Simulation summary

Calculations on LaB2C2 [P4/mbm] (r2SCAN lattice parameters and atomic positions) with LAK + Boltzmann transport with a constant mean free path (remark: not checked against measurements) yield a transverse orbital magnetoresistance Δρ/ρ at Bλ = 100 T nm (averaged over three axes) of 0.34 %, a transverse orbital magnetoresistance Δρ/ρ at Bλ = 1000 T nm (averaged over three axes) of 11 %, a longitudinal orbital magnetoresistance Δρ/ρ at Bℓ = 100 T nm, averaged over three axes of 0.10 % and a longitudinal orbital magnetoresistance Δρ/ρ at Bℓ = 1000 T nm, averaged over three axes of 3.6 %.

With PBEsol + Boltzmann transport with a constant mean free path, we obtain for YPt2 [Fd-3m] (r2SCAN structure) (remark: not checked against measurements) a transverse orbital magnetoresistance Δρ/ρ at Bλ = 100 T nm (averaged over three axes) of 1.3 %, a transverse orbital magnetoresistance Δρ/ρ at Bλ = 1000 T nm (averaged over three axes) of 50 %, a longitudinal orbital magnetoresistance Δρ/ρ at Bℓ = 100 T nm, averaged over three axes of 0.38 % and a longitudinal orbital magnetoresistance Δρ/ρ at Bℓ = 1000 T nm, averaged over three axes of 8.4 %.

Calculations on WRh3 [P6_3/mmc] (r2SCAN lattice parameters and atomic positions) with PBEsol + Boltzmann transport with a constant mean free path (remark: not checked against measurements) yield a transverse orbital magnetoresistance Δρ/ρ at Bλ = 100 T nm (averaged over three axes) of 1.3 %, a transverse orbital magnetoresistance Δρ/ρ at Bλ = 1000 T nm (averaged over three axes) of 38 %, a longitudinal orbital magnetoresistance Δρ/ρ at Bℓ = 100 T nm, averaged over three axes of 0.38 % and a longitudinal orbital magnetoresistance Δρ/ρ at Bℓ = 1000 T nm, averaged over three axes of 7.6 %.

Calculations on Ag2Te2O7 [Imma] (r2SCAN structure, axes a < c < b) with PBEsol + Boltzmann transport with a constant mean free path (remark: not checked against measurements; it has a gap, or nearly one, in some functional, so may be no metal) yield a transverse orbital magnetoresistance Δρ/ρ at Bλ = 100 T nm (averaged over three axes) of 2.5 %, a transverse orbital magnetoresistance Δρ/ρ at Bλ = 1000 T nm (averaged over three axes) of 70 %, a longitudinal orbital magnetoresistance Δρ/ρ at Bℓ = 100 T nm, averaged over three axes of 0.97 % and a longitudinal orbital magnetoresistance Δρ/ρ at Bℓ = 1000 T nm, averaged over three axes of 11 %.

Calculations on Hf3As2 [Pnma] (r²SCAN geometry, b < c < a setting) with PBEsol + Boltzmann transport with a constant mean free path (remark: not checked against measurements) yield a transverse orbital magnetoresistance Δρ/ρ at Bλ = 100 T nm (averaged over three axes) of 2.9 %, a transverse orbital magnetoresistance Δρ/ρ at Bλ = 1000 T nm (averaged over three axes) of 54 %, a longitudinal orbital magnetoresistance Δρ/ρ at Bℓ = 100 T nm, averaged over three axes of 1.2 % and a longitudinal orbital magnetoresistance Δρ/ρ at Bℓ = 1000 T nm, averaged over three axes of 18 %.

With HSE06 + Boltzmann transport with a constant mean free path, we obtain for Hf2Ni [I4/mcm] (r2SCAN lattice parameters and atomic positions) (remark: not checked against measurements) a transverse orbital magnetoresistance Δρ/ρ at Bλ = 100 T nm (averaged over three axes) of 3.8 %, a transverse orbital magnetoresistance Δρ/ρ at Bλ = 1000 T nm (averaged over three axes) of 110 %, a longitudinal orbital magnetoresistance Δρ/ρ at Bℓ = 100 T nm, averaged over three axes of 1.9 % and a longitudinal orbital magnetoresistance Δρ/ρ at Bℓ = 1000 T nm, averaged over three axes of 34 %.

Calculations on LiRh3 [Imm2] (r2SCAN-relaxed structure, a < c < b) with HSE06 + Boltzmann transport with a constant mean free path (remark: not checked against measurements) yield a transverse orbital magnetoresistance Δρ/ρ at Bλ = 100 T nm (averaged over three axes) of 0.93 %, a transverse orbital magnetoresistance Δρ/ρ at Bλ = 1000 T nm (averaged over three axes) of 31 %, a longitudinal orbital magnetoresistance Δρ/ρ at Bℓ = 100 T nm, averaged over three axes of 0.18 % and a longitudinal orbital magnetoresistance Δρ/ρ at Bℓ = 1000 T nm, averaged over three axes of 5.5 %.

Calculations on B2 MgAg (r2SCAN lattice parameters and atomic positions) with HSE06 + Boltzmann transport with a constant mean free path (remark: not checked against measurements) yield a transverse orbital magnetoresistance Δρ/ρ at Bλ = 100 T nm (averaged over three axes) of 0.46 %, a transverse orbital magnetoresistance Δρ/ρ at Bλ = 1000 T nm (averaged over three axes) of 16 %, a longitudinal orbital magnetoresistance Δρ/ρ at Bℓ = 100 T nm, averaged over three axes of 0.18 % and a longitudinal orbital magnetoresistance Δρ/ρ at Bℓ = 1000 T nm, averaged over three axes of 6.6 %.

Calculations on Sr3Rh8B6 [Fmmm] (r2SCAN-relaxed structure, a < b < c) with r²SCAN + Boltzmann transport with a constant mean free path (remark: not checked against measurements) yield a transverse orbital magnetoresistance Δρ/ρ at Bλ = 100 T nm (averaged over three axes) of 2.1 %, a transverse orbital magnetoresistance Δρ/ρ at Bλ = 1000 T nm (averaged over three axes) of 61 %, a longitudinal orbital magnetoresistance Δρ/ρ at Bℓ = 100 T nm, averaged over three axes of 0.63 % and a longitudinal orbital magnetoresistance Δρ/ρ at Bℓ = 1000 T nm, averaged over three axes of 11 %.

Calculations on CaZn5 [P6/mmm] (r2SCAN structure) with HSE06 + Boltzmann transport with a constant mean free path (remark: not checked against measurements) yield a transverse orbital magnetoresistance Δρ/ρ at Bλ = 100 T nm (averaged over three axes) of 2.7 %, a transverse orbital magnetoresistance Δρ/ρ at Bλ = 1000 T nm (averaged over three axes) of 58 %, a longitudinal orbital magnetoresistance Δρ/ρ at Bℓ = 100 T nm, averaged over three axes of 1.2 % and a longitudinal orbital magnetoresistance Δρ/ρ at Bℓ = 1000 T nm, averaged over three axes of 18 %.

With PBEsol + Boltzmann transport with a constant mean free path, we obtain for YOsB2 [Pnma] (at the r2SCAN equilibrium geometry, lattice constants ordered b < a < c) (remark: not checked against measurements) a transverse orbital magnetoresistance Δρ/ρ at Bλ = 100 T nm (averaged over three axes) of 2.3 %, a transverse orbital magnetoresistance Δρ/ρ at Bλ = 1000 T nm (averaged over three axes) of 67 %, a longitudinal orbital magnetoresistance Δρ/ρ at Bℓ = 100 T nm, averaged over three axes of 1.2 % and a longitudinal orbital magnetoresistance Δρ/ρ at Bℓ = 1000 T nm, averaged over three axes of 20 %.

With PBEsol + Boltzmann transport with a constant mean free path, we obtain for B2 ScRh (r2SCAN lattice parameters and atomic positions) (remark: not checked against measurements) a transverse orbital magnetoresistance Δρ/ρ at Bλ = 100 T nm (averaged over three axes) of 3.1 %, a transverse orbital magnetoresistance Δρ/ρ at Bλ = 1000 T nm (averaged over three axes) of 63 %, a longitudinal orbital magnetoresistance Δρ/ρ at Bℓ = 100 T nm, averaged over three axes of 0.29 % and a longitudinal orbital magnetoresistance Δρ/ρ at Bℓ = 1000 T nm, averaged over three axes of 3.0 %.

Calculations on CaAg2 [Imma] (r2SCAN-relaxed structure, a < b < c) with PBEsol + Boltzmann transport with a constant mean free path (remark: not checked against measurements) yield a transverse orbital magnetoresistance Δρ/ρ at Bλ = 100 T nm (averaged over three axes) of 2.6 %, a transverse orbital magnetoresistance Δρ/ρ at Bλ = 1000 T nm (averaged over three axes) of 50 %, a longitudinal orbital magnetoresistance Δρ/ρ at Bℓ = 100 T nm, averaged over three axes of 1.6 % and a longitudinal orbital magnetoresistance Δρ/ρ at Bℓ = 1000 T nm, averaged over three axes of 23 %.

With r²SCAN+SOC + Boltzmann transport with a constant mean free path, we obtain for YB6 [Pm-3m] (r2SCAN lattice parameters and atomic positions) (remark: not checked against measurements) a transverse orbital magnetoresistance Δρ/ρ at Bλ = 100 T nm (averaged over three axes) of 0.94 %, a transverse orbital magnetoresistance Δρ/ρ at Bλ = 1000 T nm (averaged over three axes) of 13 %, a longitudinal orbital magnetoresistance Δρ/ρ at Bℓ = 100 T nm, averaged over three axes of 1.1 % and a longitudinal orbital magnetoresistance Δρ/ρ at Bℓ = 1000 T nm, averaged over three axes of 13 %.

Calculations on AlB2-type HfB2 [P6/mmm] (r2SCAN lattice parameters and atomic positions) with r²SCAN+SOC + Boltzmann transport with a constant mean free path (remark: not checked against measurements) yield a transverse orbital magnetoresistance Δρ/ρ at Bλ = 100 T nm (averaged over three axes) of 1.6 %, a transverse orbital magnetoresistance Δρ/ρ at Bλ = 1000 T nm (averaged over three axes) of 74 %, a longitudinal orbital magnetoresistance Δρ/ρ at Bℓ = 100 T nm, averaged over three axes of 1.3 % and a longitudinal orbital magnetoresistance Δρ/ρ at Bℓ = 1000 T nm, averaged over three axes of 41 %.

Calculations on cubic CsHgCl3 (r2SCAN lattice parameters and atomic positions) with r²SCAN + Boltzmann transport with a constant mean free path (remark: not checked against measurements; without dispersion, so weakly bound layers or chains may lie too far apart; its Fermi surface is small, so slight doping could change this greatly; it has a gap, or nearly one, in some functional, so may be no metal) yield a transverse orbital magnetoresistance Δρ/ρ at Bλ = 100 T nm (averaged over three axes) of 4.7 %, a transverse orbital magnetoresistance Δρ/ρ at Bλ = 1000 T nm (averaged over three axes) of 120 %, a longitudinal orbital magnetoresistance Δρ/ρ at Bℓ = 100 T nm, averaged over three axes of 0.15 % and a longitudinal orbital magnetoresistance Δρ/ρ at Bℓ = 1000 T nm, averaged over three axes of 0.60 %.

With r²SCAN + Boltzmann transport with a constant mean free path, we obtain for SrCu2Sn2 [C2/m] (r2SCAN structure, axes b < c < a) (remark: not checked against measurements) a transverse orbital magnetoresistance Δρ/ρ at Bλ = 100 T nm (averaged over three axes) of 1.2 %, a transverse orbital magnetoresistance Δρ/ρ at Bλ = 1000 T nm (averaged over three axes) of 35 %, a longitudinal orbital magnetoresistance Δρ/ρ at Bℓ = 100 T nm, averaged over three axes of 0.54 % and a longitudinal orbital magnetoresistance Δρ/ρ at Bℓ = 1000 T nm, averaged over three axes of 15 %.

With HSE06 + Boltzmann transport with a constant mean free path, we obtain for Ca4Rh3H12 [Im-3m] (r2SCAN structure) (remark: not checked against measurements) a transverse orbital magnetoresistance Δρ/ρ at Bλ = 100 T nm (averaged over three axes) of 1.6 %, a transverse orbital magnetoresistance Δρ/ρ at Bλ = 1000 T nm (averaged over three axes) of 28 %, a longitudinal orbital magnetoresistance Δρ/ρ at Bℓ = 100 T nm, averaged over three axes of 0.22 % and a longitudinal orbital magnetoresistance Δρ/ρ at Bℓ = 1000 T nm, averaged over three axes of 1.5 %.

Calculations on ZrBeSi [P6_3/mmc] (r2SCAN lattice parameters and atomic positions) with r²SCAN + Boltzmann transport with a constant mean free path (remark: not checked against measurements) yield a transverse orbital magnetoresistance Δρ/ρ at Bλ = 100 T nm (averaged over three axes) of 9.3 %, a transverse orbital magnetoresistance Δρ/ρ at Bλ = 1000 T nm (averaged over three axes) of 180 %, a longitudinal orbital magnetoresistance Δρ/ρ at Bℓ = 100 T nm, averaged over three axes of 6.0 % and a longitudinal orbital magnetoresistance Δρ/ρ at Bℓ = 1000 T nm, averaged over three axes of 64 %.

With PBEsol + Boltzmann transport with a constant mean free path, we obtain for La10Si8O3 [P6/mmm] (r2SCAN lattice parameters and atomic positions) (remark: not checked against measurements) a transverse orbital magnetoresistance Δρ/ρ at Bλ = 100 T nm (averaged over three axes) of 6.4 %, a transverse orbital magnetoresistance Δρ/ρ at Bλ = 1000 T nm (averaged over three axes) of 120 %, a longitudinal orbital magnetoresistance Δρ/ρ at Bℓ = 100 T nm, averaged over three axes of 3.8 % and a longitudinal orbital magnetoresistance Δρ/ρ at Bℓ = 1000 T nm, averaged over three axes of 43 %.

With LAK + Boltzmann transport with a constant mean free path, we obtain for CaZnGe [P63/mmc] (r2SCAN structure) (remark: not checked against measurements; its Fermi surface is small, so slight doping could change this greatly) a transverse orbital magnetoresistance Δρ/ρ at Bλ = 100 T nm (averaged over three axes) of 2.7 %, a transverse orbital magnetoresistance Δρ/ρ at Bλ = 1000 T nm (averaged over three axes) of 160 %, a longitudinal orbital magnetoresistance Δρ/ρ at Bℓ = 100 T nm, averaged over three axes of 0.21 % and a longitudinal orbital magnetoresistance Δρ/ρ at Bℓ = 1000 T nm, averaged over three axes of 3.4 %.

Calculations on YCoGa5 [P4/mmm] (r2SCAN lattice parameters and atomic positions) with r²SCAN + Boltzmann transport with a constant mean free path (remark: not checked against measurements) yield a transverse orbital magnetoresistance Δρ/ρ at Bλ = 100 T nm (averaged over three axes) of 1.4 %, a transverse orbital magnetoresistance Δρ/ρ at Bλ = 1000 T nm (averaged over three axes) of 41 %, a longitudinal orbital magnetoresistance Δρ/ρ at Bℓ = 100 T nm, averaged over three axes of 0.44 % and a longitudinal orbital magnetoresistance Δρ/ρ at Bℓ = 1000 T nm, averaged over three axes of 9.6 %.

With PBEsol + Boltzmann transport with a constant mean free path, we obtain for Mg3TiNi2 [Fd-3m] (r2SCAN lattice parameters and atomic positions) (remark: not checked against measurements) a transverse orbital magnetoresistance Δρ/ρ at Bλ = 100 T nm (averaged over three axes) of 1.7 %, a transverse orbital magnetoresistance Δρ/ρ at Bλ = 1000 T nm (averaged over three axes) of 41 %, a longitudinal orbital magnetoresistance Δρ/ρ at Bℓ = 100 T nm, averaged over three axes of 0.69 % and a longitudinal orbital magnetoresistance Δρ/ρ at Bℓ = 1000 T nm, averaged over three axes of 18 %.

With HSE06 + Boltzmann transport with a constant mean free path, we obtain for Ta2OsB2 [P4/mnc] (r2SCAN lattice parameters and atomic positions) (remark: not checked against measurements) a transverse orbital magnetoresistance Δρ/ρ at Bλ = 100 T nm (averaged over three axes) of 4.0 %, a transverse orbital magnetoresistance Δρ/ρ at Bλ = 1000 T nm (averaged over three axes) of 86 %, a longitudinal orbital magnetoresistance Δρ/ρ at Bℓ = 100 T nm, averaged over three axes of 2.3 % and a longitudinal orbital magnetoresistance Δρ/ρ at Bℓ = 1000 T nm, averaged over three axes of 35 %.